Computed values

| crystal | system | method | remark | ⁴⁷Ti principal hyperfine coupling constant (smallest in magnitude) [MHz] | ⁴⁷Ti hyperfine matrix eigenvalue with the second-largest absolute value [MHz] | principal value of A(⁴⁷Ti) with the largest magnitude [MHz] | a_iso^core(⁴⁷Ti) [MHz] |
|---|---|---|---|---|---|---|---|
| anatase (titania) | N-N pair (N(O)–N(O)), charge -1, spin 1/2, about C1 symmetry, nucleus: Ti with 2 N at 1.87 to 1.96 Å and 4 O at 1.96 to 2.04 Å, 1.96 Å from the atom with the most spin | HSE06 | this charge is never the stable one | 2.37 | 3.37 | 3.61 | -2.90 |